{"compound": "Hg₂MgTe₃", "space_group": "Imm2, #44", "method": "PET-OMat-S (machine-learned potential)", "bulk modulus [GPa]": 32}